Simulation summary

Q: What does SevenNet-l3i5 (machine-learned potential) give for Mn3FeNi2 [P4/mmm] (+3% biaxial strain in the (110) plane) (remark: without LO-TO splitting)?
A: The highest zone-center phonon is 268 cm-1.

Q: What does GGA-PBEsol give for F2Li2SSeSr2 [P4mm, no. 99]?
A: The formation energy is -2.52 eV/atom.

Q: What does r²SCAN give for Ga3MnRu4 [R-3m, no. 166] (remark: not the ground state)?
A: The formation energy is -0.33 eV/atom.

Task: estimate the MACE-MPA-0+D3(BJ) (machine-learned potential) result for AgGa2IS3 [Cm, no. 8].
Answer: formation energy -0.65 eV/atom

Q: What does revTPSS give for KP2RbZn2 [P-3m1, no. 164]?
A: The theoretical band gap is 0.96 eV.

Task: estimate the TM result for Nb2CuCS2 [P3m1] (-0.5% biaxial strain in the (11-20) plane).
Answer: density of states within about 0.2 eV of the Fermi level 0.266 states/eV per atom

Q: What does GGA-PBEsol give for Al4GeO8 [C2/m, no. 12] (remark: without LO-TO splitting)?
A: The highest zone-center phonon is 877 cm-1.

Task: estimate the B3PW91 result for Ag2GeMgSeTe3 [Cm, no. 8].
Answer: volume 30.7 Å³/atom

Q: What does spline MEAM (force field) give for tungsten [Pm-3n, no. 223] (-1.5% biaxial strain in the (001) plane) (remark: without LO-TO splitting)?
A: The highest zone-center phonon is 265 cm-1.

Q: What does r²SCAN give for Sc4MoAl3 [I4/mmm]?
A: The resistivity from phonons at 300 K (in the basal plane) is 33.12 μΩ cm, the resistivity from phonons at 300 K (along c) is 31.64 μΩ cm, the electron-phonon coupling constant λ is 0.204 and the electrons' mean free path at 300 K is 8.456 nm.

Q: What does r²SCAN give for GeO4Si [P1, no. 1] (+1% biaxial strain in the (100) plane, other dimensions held)?
A: The mean distance to the nearest neighbour is 1.652 Å, the shortest distance from Ge to its first shell of neighbours is 1.728 Å and the longest distance from Ge to its first shell of neighbours is 1.744 Å.

Task: estimate the HSE result for CdIn5 [P4/mmm, no. 123].
Answer: density of states within about 0.2 eV of the Fermi level 0.411 states/eV per atom